DFT results

Nb-doped (11-21)[1-100] symmetric tilt GB in hcp Ru, one solute atom per 0.84 nm² / RPBE (remark: the same calculation in r2SCAN missed its lab check) / energy change on moving the solute from a substitutional site in bulk Ru to the most stable segregation site -0.32 eV
hydroxylated hexagonal La2O3(0001), with 10.0 OH per nm², band of the O-H stretch of OH bonded to three La (one mode per cell) at the reacting site after the step O-H* + HfCl4 → O-HfCl3* + HCl, 1.2 nm² cell / PBEsol (remark: such values missed their lab check in r2SCAN+rVV10; one of several forms of this termination; the product may have lower forms) / band position (harmonic approximation) 3665 cm-1